DFT results

We ran RPBE//r2SCAN+rVV10 on the removal of one surface atom as SiBr4(g) on bare buckled-dimer Si(100), p(2×2) cell, following HBr adsorption to 6.8 × 10¹⁴ molecules cm⁻² (in-plane supercell area: 1.18 nm2) (remark: not checked against measurements; a rebuilt layer, which a real surface needn't reach; an upper bound) and found that its removal energy (at the easiest site found, with any ligands taken from the surface) is 1.42 eV.
When the removal of one surface atom as CF2(g) on initially bare diamond(100), with symmetric dimers (2×1), after adsorbing 7.9 HF per nm² (1.01 nm² cell) is calculated with RPBE//r2SCAN+rVV10 (remark: not checked against measurements; an upper bound; r2SCAN+rVV10's magnetism here may be an artefact), the removal energy (at the easiest site found, with any ligands taken from the surface) is 7.34 eV.
When the removal of one surface atom as GaBr(g) on initially bare GaAs(110), after adsorbing 2.2 HBr per nm² (1.35 nm² cell) is calculated with HSE06//r2SCAN+rVV10 (remark: not checked against measurements; an upper bound), the removal energy (at the easiest site found, with any ligands taken from the surface) is 2.52 eV.
We ran HSE06//r2SCAN+rVV10 on the removal of one surface atom as NH3(g) on GaN(10-10), with one F on each top Ga and one H on each top N, after adsorbing 6.1 HF per nm² (0.99 nm² cell) (remark: not checked against measurements; a rebuilt layer, which a real surface needn't reach; an upper bound) and found that its removal energy (at the easiest site found, with any ligands taken from the surface) is 1.28 eV.